{"compound": "In2Ga2P2SbAs", "space_group": "Pmm2", "system": "1 + 1 superlattice", "method": "DFT-PBE", "volume [Å³ per atom]": 26.6}
{"compound": "gallium monoselenide", "system": "isolated sheet, two layers, parallel, Se over a hollow", "method": "PBEsol+D3(BJ)", "electron affinity [eV]": 4.04}